DFT results

Y6BiSb5 [C2/m]
functional: r²SCAN+rVV10
band centre from the Fermi level (filled shells, Sb 5s): -9.16 eV
electrons per atom (filled shells, Sb 5p): 3.9
band centre from the Fermi level (filled shells, Sb 5p): -2.30 eV

potassium chromium neptunium telluride K₂CrNpTe₄ [P2/m, no. 10]
functional: r²SCAN+rVV10
band centre from the Fermi level (filled shells, Np 5f): -0.97 eV
electrons per atom (filled shells, Te 5s): 1.7
band centre from the Fermi level (filled shells, Te 5s): -10.98 eV
electrons per atom (filled shells, Te 5p): 4.7
band centre from the Fermi level (filled shells, Te 5p): -2.57 eV

hafnium manganese gallium carbide Hf₂Mn₄Ga₃C₃ [C2/c, no. 15]
functional: r2SCAN
band centre from the Fermi level (filled shells, Ga 4p): -3.97 eV
electrons per atom (filled shells, C 2p): 3.4
band centre from the Fermi level (filled shells, C 2p): -4.34 eV

europium silver telluride Eu₂AgTe₄ [P4̄m2, no. 115]
functional: r²SCAN+rVV10
band centre from the Fermi level (filled shells, Te 5s): -11.27 eV
electrons per atom (filled shells, Te 5p): 4.4
band centre from the Fermi level (filled shells, Te 5p): -2.84 eV